Within r2SCAN+rVV10, the (110) facet of tetragonal TaNO (I41md) (9.7 Å film) is found to have a surface energy of 2.11 J/m².